Simulation summary

Zr6Co16Si7 (Fm-3m), dilute substitutional B on the Si site (BSi) by r²SCAN (remark: with a chemical potential of -1.77 eV for the replaced atom) -> heat of solution ΔH_sol from the pure element 0.05 eV
α-RuP4 (P21/c), (001) surface, ending in half a plane of P over P, from the bulk band edges by r²SCAN -> EA 4.44 eV
Ge2ON2 (Cmc21), interstitial N (N_i) by r2SCAN with HSE06 band edges (remark: further charges may be stable) -> unpaired electron count at charge +3 0.00, unpaired electron count at charge +1 0.00, unpaired electron count at charge 0 1, unpaired electron count at charge -1 0.00, unpaired electron count at charge -3 0.00
InGeSe3 (P-31m), (10-13) surface, ending in Se over Se, Ge (out of GeSe), Se (out of GeSe), In, Se and Se by r2SCAN+rVV10 -> surface formation energy 0.29 J m⁻²